Computed values

compound & symmetry & system & functional & remark & result \\
\hline
CuPt-ordered InGaP2 & R3m & neutral Ga-on-In antisite, 28-atom cell, from the pure elements & PBEsol & - & energy of formation -0.51 eV \\
LiAuO & #67 & neutral missing Au atom, 24-atom cell, from the pure elements & PBEsol & - & energy of formation 0.89 eV \\
ZnSiN$_2$ & #14 & - & PBE+D3(BJ) & doubtful & direction-averaged hole mass m$_h$ (harmonic mean) 1.268 m₀ \\
AlInGaB$_3$N$_3$P$_3$ & #143 & - & HSEsol & - & theoretical electronic band gap 1.31 eV \\
Pd$_4$Ni$_2$Si$_3$ & #38 & (010)-oriented surface, 10.6 Å film & r2SCAN & - & DOS within ~0.2 eV of E$_F$ 0.281 states/eV per atom \\
ordered Al$_{0.625}$In$_{0.125}$Ga$_{0.25}$P$_{0.75}$As$_{0.25}$ & #1 & neutral missing P atom (site 3 of 6), 32-atom cell & r2SCAN & - & average outward displacement of the defect's nearest neighbors 0.018 Å; maximum host-atom displacement 1.005 Å \\
TiW2CN2 & P-6m2 & - & rev-vdW-DF2 & - & DOS within ~0.4 eV of E$_F$ 0.242 states/eV per atom \\
BaPtSb & #187 & neutral interstitial Sb, 24-atom cell, from the pure elements & WC & doubtful: it includes the strain energy of another functional's geometry & energy of formation 0.95 eV \\
HfSSe & #156 & ultrathin sheet, 3 layers & PBE+D3(BJ) & - & energy of cleavage 0.44 J/m² \\
InGaS$_3$ & #155 & - & PBE & - & bulk modulus 79 GPa \\
ordered MoSe$_{0.5}$S$_{1.5}$ & #8 & ultrathin sheet, 2 layers & r2SCAN+rVV10 & doubtful & ionization potential 5.11 eV \\
orthorhombic MnP & #62 & (001)-oriented surface, 8.8 Å film & PBE & - & mean nearest-neighbor separation 2.281 Å; slab thickness d between the centres of the outermost atoms 8.039 Å; shortest interatomic distance 2.247 Å \\
YScInN$_3$ & #44 & (010)-oriented surface, 9.4 Å film & PBEsol & - & ionization potential 3.93 eV \\
Zn3STe2 & Cm & (010) surface, 12.6 Å film & PBEsol & - & electron affinity 3.91 eV \\
RbLiO & #194 & (11-20)-oriented surface, 3.4 Å film & HSE06@PBE & - & electron affinity 0.87 eV \\
LaTiTaO$_6$ & #149 & (11-20)-oriented surface, 10.5 Å film & MACE-MPA-0 (machine-learned potential) & - & surface energy γ 0.86 J/m² \\